As-site Si (site 2 of 3) in ordered GaP0.4As0.6 (R3m) (1-in-12 replacement) was studied in GGA-PBEsol (remark: doubtful), where its total spin magnetic moment of the cell equals 0.488 μB and its largest local magnetic moment (spin contribution) equals 0.047 μB.
Within DFT-LDA, a neutral Al antisite on the As site (3-fold site) in AlB3P2As2 (R3m) (supercell size: 32 atoms) (remark: doubtful) is found to have a total spin magnetic moment of the cell of 0.111 μB and a largest local magnetic moment (spin contribution) of 0.010 μB.